C$_8$H$_6$Cl$_2$Cu$_2$N$_4$ in P2$_1$/c by r2SCAN+rVV10 → energy above the ground-state hull 297 meV/atom, cohesive energy 4.83 eV/atom, D$_{calc}$ 2.38 g/cm^3